Simulation summary

In3GaAs3Sb [P1], neutral In-on-Sb antisite, 32-atom cell / HISS / calculated E_LUMO − E_HOMO 0.149 eV
BaSiF6(110) surface [Fm-3m, cubic], 9.0 Å film / rev-vdW-DF2 / VBM depth below vacuum 7.2 eV
MoHfGe(100) surface [Pnma, orthorhombic], 10.4 Å film / DFT (r2SCAN) / density of states within about 0.2 eV of the Fermi energy 0.549 states/eV per atom
Bi3SbP4S4 [P1] / mTASK (remark: doubtful) / conduction-band effective mass 0.31 m₀
AlHg2AgS4(100) surface [I-42m, tetragonal], 8.6 Å film / DFT (r2SCAN) / conduction band minimum below the vacuum level 4.7 eV
Al4Zn4Ag3(100) surface [P-1, triclinic], 14.1 Å film / vdW-DF-cx / vacuum work function 4.1 eV
MgNi3F8 [R-3m] / r2SCAN+rVV10 / formation energy -2.6 eV atom⁻¹
Al2Zn13 [R-3m, rhombohedral], neutral Al_Zn defect (9-fold site), 30-atom cell / MS1 / density of states within about 0.4 eV of the Fermi energy 0.262 states/eV per atom
ZnPt2MgSr [I-4m2, tetragonal] / PET-MAD-S 1.6 (machine-learned potential) (remark: without LO-TO splitting) / highest Γ-point phonon frequency 287 cm⁻¹
SnGaBiTe [R3m, rhombohedral], P_Sn defect, 1 in 7 / HSE06+D3(BJ) / density of states within about 0.4 eV of the Fermi energy 0.135 states/eV per atom
AlIrTiMg(110) surface [F-43m, cubic], 8.8 Å film / DFT (r2SCAN) / mean nearest-neighbor separation 2.575 Å / film thickness t from the outermost nuclear positions 8.471 Å / minimum interatomic distance 2.475 Å
Fe(001) surface [Fm-3m, cubic], 3.4 Å film / DFT (LDA) (remark: doubtful) / magnetization M 2.6 μ_B/atom
AlIn3AsSb3 [P3m1, trigonal], neutral As_Sb defect (site 1 of 3), 32-atom cell, from the pure elements / hybrid DFT (HSE06) (remark: doubtful: it includes the strain energy of another functional's geometry) / formation energy E_f -0.3 eV
Pt2La2SiGe3 [Amm2, orthorhombic] / PET-OMat-S (machine-learned potential) / shear sound speed (polycrystalline) 2.142 km/s / Debye temperature ΘD from the average sound velocity 258.2 K
ordered CdS0.8Se0.2 [I-4, tetragonal], neutral V_Cd defect (next to 4 S), 30-atom cell / DFT (LDA) (remark: doubtful) / net spin magnetisation per cell 0.001 μ_B
2H-AlCuO2 [P6_3/mmc, hexagonal], Li_Cu defect, 1 in 8 / DFT (r2SCAN) / calculated widest gap in the density of states around EF 2.261 eV / calculated E_LUMO − E_HOMO 2.261 eV